Calculated properties

With r2SCAN+rVV10 on rescaled PBEsol geometries, we obtain for the step along [010] on the Al-ended (100) surface of NiAl in Pm-3m (unreconstructed, one layer high, from the vicinal (401) surface with terraces 11.4 Å wide, lowest-energy edge termination in PBEsol at midway chemical potentials, whose least coordinated atom is Al with 8 neighbours, with 0.5 fewer Al atoms per period than the crystal and its terraces would have) (remark: such dipoles came out smaller than the few measured ones) a step-induced dipole moment μ per edge repeat (μ > 0 lowers the work function) of -0.161 D.
Calculations on the gas-phase protolysis Ru(C2H5)Cp(CO)2 + H2O2 → Ru(OOH)Cp(CO)2 + C2H6 with transition-state theory with Eckart tunneling on ωB97M-V//ωB97X-D3(BJ) (remark: this method missed its lab check on rates) yield a base-10 logarithm of the limiting high-pressure rate constant k∞ in cm³ molecule⁻¹ s⁻¹ at 100 °C of -41.6, a base-10 logarithm of the limiting high-pressure rate constant k∞ in cm³ molecule⁻¹ s⁻¹ at 200 °C of -35.9, a base-10 logarithm of the limiting high-pressure rate constant k∞ in cm³ molecule⁻¹ s⁻¹ at 300 °C of -32.1 and a base-10 logarithm of the limiting high-pressure rate constant k∞ in cm³ molecule⁻¹ s⁻¹ at 400 °C of -29.5.
Calculations on the gas-phase dissociative ionization e⁻ + SeCl(OiPr) → Se(OiPr)⁺ + Cl + 2 e⁻ with CCSD(T)//ωB97X-D3(BJ) (remark: not checked against measurements) yield a 0 K thermochemical limit for the reaction of 11.03 eV.
Calculations on an O atom (bonded to 3 In; 3.21 Å from the defect) at an O vacancy (charge 0; the missing O was bonded to 2 In and 1 Ga; nearest metals In at 1.4 Å, Ga at 1.7 Å, In at 2.2 Å, Ga at 3.7 Å and Ga at 3.7 Å) in amorphous InGaZnO4 with r2SCAN (remark: not checked against measurements; a learned potential made the glass; with the core hole its sign may differ) yield an O 1s BE shift (initial state only) vs. mean O BE of the defect-free film of -0.64 eV and an initial-state chemical shift of the O 1s XPS binding energy from the same atom's defect-free value of -0.12 eV.
With LDA, we obtain for wz-Ga0.75Sc0.25N with a cation-site La concentration of 2.08% (fully relaxed, single Ga35Sc12LaN48 SQS) (remark: not checked against measurements) a thickness-extensional coupling factor squared, k_t² of 8.2 %.
With PBEsol, we obtain for a 3-atom Ni cluster on bare MgO(100) (unreacted with the surface) (remark: the same calculation in r2SCAN+rVV10 missed its lab check) an energy of the heaped or upright form less the flat-lying form of -0.77 eV.
Calculations on amorphous ZrSi2 (melt-quenched) with LDA on PBEsol geometries (remark: a learned potential made the glass) yield a DOS at the Fermi level of 0.45 states/(eV atom) and an energy above the Cmcm crystal of 0.310 eV/atom.
Calculations on interstitial C in anatase TiO2 in I41/amd with HSE06 (remark: this charge state isn't settled) yield a nearest-neighbor C-O distance (charge state +4) of 1.27 angstrom and a nearest-neighbor C-O distance (charge state +3) of 1.27 angstrom.
Calculations on the gas-phase dissociation Co(CO)(NO)(NCMe) → Co(CO)(NO) + MeCN (NCMe: acetonitrile) with r2SCAN-D4//ωB97X-D3(BJ) (remark: not checked against measurements) yield a D_0 of 1.39 eV.
With r2SCAN + spin-orbit coupling + Boltzmann transport, we obtain for L10 CdPt (remark: the same calculation in r2SCAN missed its lab check) a phonon-limited electron mean free path at 295 K along the a axis, calculated as ρλ divided by the phonon-limited resistivity of 25.7 nm, a λc at 295 K, electron mean free path from (ρλ)_c/ρph,c of 30.9 nm, a λe along a (current-weighted, T = 295 K) of 28.2 nm and a current-weighted average electronic mean free path in the c direction at 295 K of 32.1 nm.
Calculations on the band of the scissor of BH2 bonded to two Ge (one mode per cell) at the reacting site after the step B2H6(g) → BH3* + BH3(g) (at the two atoms of one dimer (bare Ge and bare Ge)) on otherwise H-covered Si(001)-2×1, with its top layer of Ge (lateral cell size 2.4 nm²) with r2SCAN+rVV10 (remark: the product may have lower forms) yield an ω_harm of 1056 cm-1 and a harmonic wavenumber ν̃ of the deuterated analogue (D instead of H) of 787 cm-1.
With r2SCAN on r2SCAN+rVV10 geometries, we obtain for the reaction Si-C + H2 → Si-H + H-C of one molecule with one Si-C bond in amorphous SiOCN with 11% H (modelled as Si40O40N18C10H14) (at one 1.99 Å bond picked for a low transition state, with the attacked Si bonded to 2 O, 1 N and 1 C, and the leaving C to 4 Si at angles of 101°, 109° and 119° to the bond) (remark: barely checked against measurements; the glass is a bond-switching model; other bonds change too; probably about 0.2 eV too low, to judge by coupled cluster on molecules) a transition state energy ETS (referenced to the free gas and pristine glass) of 2.00 eV and an activation barrier ΔE‡ referenced to the molecule's most stable precursor state at the bond of 2.05 eV.
With r2SCAN+rVV10, we obtain for a (100) superlattice of anatase TiO2 and ZrO2 (1 and 1 cation planes in turn, stress-free, space group P21/m, the ideal anatase cell's axes) (remark: not checked against measurements) an a of 3.916 angstrom, a unit-cell edge length b of 3.844 angstrom, a unit-cell edge length c of 10.136 angstrom, a cell volume per formula unit of 38.08 Å³ and a largest cell-angle deviation Δθ_max from 90° of 3.4 degrees.
With r2SCAN+rVV10, we obtain for an isolated slab with 5 metal-atom layers built from bulk ferroelectric Pca21 ZrO2 in the (111) orientation (P ∥ c, 3 NH3(ads) per face, 46 Å² cell) (remark: not checked against measurements) an average bond length in cation layer 1 from the positive polar surface of 2.143 angstrom, an average bond length in cation layer 2 from the positive polar surface of 2.143 angstrom, an average bond length in cation layer 3 from the positive polar surface of 2.141 angstrom, an average bond length in cation layer 4 from the positive polar surface of 2.142 angstrom and an average bond length in cation layer 5 from the positive polar surface of 2.154 angstrom.
Calculations on a C dangling bond (three Si back bonds) near the interface of SiO2 with the polar faces of 4H-SiC (0.8 Å into the 4H-SiC from interface 2, the C face, (000-1), of 4H-SiC against SiO2, total charge 0, reaction: C• + H2O → C-OH + H) with HISS (remark: one path at one site in one model; not checked against measurements) yield a forward activation energy of 2.69 eV, an ETS − EFS of 1.04 eV and a reaction energy (negative = exothermic) of 1.65 eV.
Calculations on the reaction TaH2(Cp)* → TaH2* + (Cp)* on N-terminated ε-TaN(10-11) with r2SCAN+rVV10//rev-vdW-DF2 (remark: the same calculation in rev-vdW-DF2 missed its lab check; a much lower path may exist; DFT didn't follow the whole path) yield a reaction barrier measured from the adsorbed reactant of 1.73 eV.
With r2SCAN, we obtain for interfacial W in the Mo(110)/N-TaN(0001) coincidence interface (N-terminated TaN, WC structure type) (substituting on the most open Mo site, one solute atom per 1.05 nm², matched at 15:14 surface cells, rotated by 0.4°, TaN strained by 1.4% and -0.7%) (remark: not checked against measurements; an idealized interface, with no sites tried inside the TaN) a solute segregation energy, referenced to a substitutional site in bulk Mo (negative values favour segregation) of 0.03 eV.
With r2SCAN, we obtain for a Na_Al center in wurtzite aluminum nitride in P63mc (charge -2, atom: Al with 4 N at 1.80 to 1.92 Å, 3.1 Å from the defect) a net Bader charge on Al in the ground state of 2.41 e and a shift in the QTAIM atomic charge of Al from its value in the defect-free crystal of 0.00 e.
With r2SCAN+rVV10, we obtain for the reaction Si-CH3 + CH3OH → Si-OCH3 + CH4 of one molecule with one Si-CH3 bond in organosilicate glass (SiCOH) with two methyl groups to three Si (modelled as Si27C18O45H54) (at one 1.85 Å bond picked as typical, with the attacked Si bonded to 3 O and 1 C, and the leaving C to 3 H and 1 Si at angles of 111°, 111° and 111° to the bond) (remark: this method missed its lab check on reaction energies; the glass is a bond-switching model) a change in Gibbs free energy for reaction plus byproduct release to the gas at 1 bar per gaseous species and 25 °C of -1.19 eV, a change in Gibbs free energy for reaction plus byproduct release to the gas at 1 bar per gaseous species and 400 °C of -1.10 eV and a change in Gibbs free energy for reaction plus byproduct release to the gas at 1 bar per gaseous species and 900 °C of -0.96 eV.
With LDA, we obtain for P21/c ZrO2 with 6.25% of the cations replaced by C (fully relaxed, single Zr30C2O64 SQS) (remark: not checked against measurements) a total energy difference with respect to the polar Pca2_1 polymorph of -40.5 meV per formula unit.
With r2SCAN with semicore states, we obtain for a Ga atom (bonded to 4 O at 1.82 to 1.89 Å) in amorphous phase of In-Ga-Zn-O with 2:2:1 cation stoichiometry (no defects, quench #5) (remark: such values missed their lab check; a learned potential made the glass) a C_Q (e²qQ/h) of ⁷¹Ga of 16.5 MHz.
With ωB97M-V with measured sublimation enthalpies, we obtain for the reaction Mo(C6H6)2(g) → Mo(s) + 2 C6H6(g) (remark: this method missed its lab check) a ΔrH(298 K) of -2.17 eV.
With r2SCAN, we obtain for an O atom (neighbours In at 2.06 Å (which has 6 O), In at 2.09 Å (4 O), In at 2.12 Å (6 O); 3.33 Å from the defect) at an O vacancy holding one H (charge 0; as H on metal; the missing O was bonded to 2 In and 2 Ga; nearest metals In at 1.7 Å, Zn at 1.8 Å, Ga at 2.2 Å, Ga at 3.2 Å and Ga at 3.6 Å) in amorphous phase of In-Ga-Zn-O with 2:3:1 cation stoichiometry (remark: not checked against measurements; a learned potential made the glass; it may ionize in a larger cell; this form is never the stable one in HSE06) an A_iso(¹⁷O) of -55.0 MHz, a smallest-magnitude principal value of the ¹⁷O hyperfine tensor of -45.0 MHz, an intermediate-magnitude principal component of the oxygen-17 hyperfine interaction of -45.2 MHz and a largest-magnitude ¹⁷O A-tensor principal component of -74.8 MHz.
With ωB97M-V//ωB97X-D3(BJ), we obtain for the gas-phase reaction MoCl(OH)⁻ → Mo(OH) + Cl⁻ (remark: not checked against measurements) a 0 K dissociation energy of 2.11 eV.
Calculations on the gas-phase reaction e + CBr2I2 → CBr2I + I⁺ + 2e with CCSD(T)//ωB97X-D3(BJ) yield a 0 K thermochemical limit for the reaction of 11.87 eV.
Calculations on the ligand transfer F* + SiCl4 → Cl* + SiFCl3, which hands Cl to a top Zn atom (originally bonded to 5 F) on ZnF2(110) (1.65 nm² cell) with transition-state theory on r2SCAN+rVV10 (remark: this method missed its lab check on barriers) yield a log10 of the rate of passing over the activation barrier in s⁻¹ per available site, gas reactant at 1 Torr, 150 °C of 2.2, a log10 of the rate of passing over the activation barrier in s⁻¹ per available site, gas reactant at 1 Torr, 250 °C of 1.9, a log10 of the rate of passing over the activation barrier in s⁻¹ per available site, gas reactant at 1 Torr, 350 °C of 1.8, a log10 of the unimolecular rate constant in s⁻¹ at 150 °C, adsorbed state to transition state of 4.3, a log10 of the unimolecular rate constant in s⁻¹ at 250 °C, adsorbed state to transition state of 5.8 and a log10 of the unimolecular rate constant in s⁻¹ at 350 °C, adsorbed state to transition state of 6.8.
Calculations on a free-standing (101) film of 8 cation layers cut from polar orthorhombic (Pca21) HfO2 (polar axis c, with 1 × (NH2⁻ added on the positive face and H⁺ added on the negative face) per 36 Å² cell) with PBEsol on r2SCAN+rVV10 geometries (remark: not checked against measurements; sensitive to the arrangement of H) yield a ΔE_vac (P+ surface minus P− surface) of 0.30 eV.
With r2SCAN-D4//ωB97X-D3(BJ), we obtain for the gas-phase reaction SiCl3(CH2CH2CH3) + cyclo[OSiH2OSiH2] → SiCl2(CH2CH2CH3)(OSiH2OSiH2Cl) (second reactant: a molecular model of a siloxane ring of two Si; surface modeled: silica) (remark: not checked against measurements) an activation enthalpy at 298 K relative to the separated reactants on the singlet surface of 32.8 kJ/mol.
Calculations on the gas-phase reaction MoOCl4 + Si(NH2)(OSiH3)3 → Mo(OSi(OSiH3)3)(NH2)Cl4 (second reactant: a molecular model of an amino group on oxide; surface modeled: silicon oxynitride) with r2SCAN-D4//ωB97X-D3(BJ) (ωB97X-V for some structures) (remark: not checked against measurements) yield an activation enthalpy at 298 K relative to the separated reactants on the singlet surface of 64.5 kJ/mol.
With transition-state theory on rev-vdW-DF2//r2SCAN+rVV10, we obtain for the reaction [C5H9O2]* + Hf(NMe2)4 → NMe2* + [C5H9O2]Hf(NMe2)3 (Hf(NMe2)4 = tetrakis(dimethylamido)hafnium) at a full inhibitor layer of pivalic acid (bound by tBuCOOH + OH* → C5H9O2* + H2O; 2.8 per nm²), less one molecule per cell, on a-SiO2 slab with 4.1 surface OH per nm² (A = 1.45 nm², P = 10 Pa) (remark: not checked against measurements; an unconfirmed saddle; one patch of a glass that a learned potential made; the slab has a lower form; with estimated vibrations) a log10 of the rate constant from the adsorbed state in s⁻¹ at 250 °C of -3.7.
Calculations on a free pair of neutral helium and calcium atoms (lowest electronic state found, relative to the separated-atom limit) with scalar-relativistic ωB97M-V (remark: not checked against measurements) yield an interatomic potential at 0.6 Å of 81.42 eV, an interatomic potential at 0.7 Å of 53.20 eV, an interatomic potential at 0.8 Å of 36.69 eV, an interatomic potential at 0.9 Å of 25.89 eV, an interatomic potential at 1 Å of 18.29 eV and an interatomic potential at 1.1 Å of 12.81 eV.
With PBEsol (partly with r2SCAN force constants) + T-matrix and Boltzmann transport, we obtain for a Sn_Al center in zincblende aluminum arsenide in F-43m ([defect] = 1×10²⁰ cm⁻³, q = +1, ignoring scattering from mobile carriers) (remark: the same calculation in r2SCAN missed its lab check on dopants that give free carriers; the defect's scattering is probably a little low) a κL reduction at 300 K of 54 % and an added lattice thermal resistivity Δ(1/κL) at 300 K of 16 m K/kW.